According to PBEsol, HfB2 [P6/mmm] (AlB2-type structure, in tension along [2-1-10], other stresses relaxed) (remark: not checked against measurements; in r2SCAN an instability sets in before the peak) has an engineering tensile strain at the peak stress of 27.5 %.

At the r2SCAN level, NiAl [Pm-3m] (in tension along [221], other stresses relaxed) (remark: not checked against measurements; in r2SCAN an instability sets in before the peak) shows an engineering tensile strain at the peak stress of 20 %.